DFT results

compound & symmetry & system & method & remark & result \\
\hline
TiSi2 & Fddd & randomly placed Ru atoms on Ti sites, 2.9 per 100 lattice sites, or 9% of the Ti sites & PBEsol & - & RMS atomic displacement from lattice sites 0.03 Å; maximum principal strain relative to the perfect crystal at equal volume, in any cell, ±2 percentage points 0.3 % \\
tantalum (Ta) & Im-3m, No. 229 & fluorine atoms inserted at random interstitial positions, concentration of 3.0 per 100 host sites & PBEsol & - & RMS atomic displacement from lattice sites 0.12 Å; maximum principal strain relative to the perfect crystal at equal volume, in any cell, ±2 percentage points 0.3 %; average number of tantalum atoms coordinating an interstitial 5.4 \\
Co2Si & Pnma & randomly placed Co vacancies, 12.0 per 100 lattice sites, or 18% of the Co sites, begun with parallel moments & PBEsol & a cell changed shape, which a film might not allow & RMS atomic displacement from lattice sites 0.23 Å; maximum principal strain relative to the perfect crystal at equal volume, in any cell, ±2 percentage points 3.4 % \\
lutetium monosilicide (LuSi) & Cmcm, No. 63 & anti-site disordering, degree of long-range order η = 0.75, 1 for perfect order, 0 for a random alloy & PBEsol & the lattice partly rebuilt itself on relaxing; a cell changed shape, which a film might not allow; not fully relaxed & RMS atomic displacement from lattice sites 0.66 Å; maximum principal strain relative to the perfect crystal at equal volume, in any cell, ±2 percentage points 3.0 % \\